Simulation summary

crystal; case; functional; remark; result
a shorted capacitor of polar (Pca21) Hf0.5Zr0.5O2 (001) between W(110) electrodes; 8 cation planes thick, ordered alloy, bcc W strained to fit the film, abrupt single-domain model, polarization counted from cubic fluorite, with Ta in place of all the outermost cations and 1/2 O added for each outermost cation at its top interface, polarized away from the top interface; RPBE on r²SCAN+rVV10 geometries; the same calculation in HSE06 missed its lab check; "conduction-band offset from the electrode Fermi level (P away from the interface) 1.73 eV; n-type Schottky barrier with polarisation pointing towards the interface 1.77 eV; hole barrier Φ_h at the interface with negative bound polarization charge 2.47 eV; Φ_p (P pointing toward the interface) 2.43 eV"
NaCl-type SrO–BaO superlattice with (001) orientation; alternating layers 1 and 1 cation planes thick, unstressed, P4/mmm structure, pseudocubic setting with a ≤ b; r²SCAN+rVV10; "not checked against measurements; its symmetry isn't settled"; "cell parameter a 5.353 Å; cell length b 5.353 Å; length of lattice vector c 5.349 Å; unit-cell volume per formula unit (V/Z) 38.32 Å3"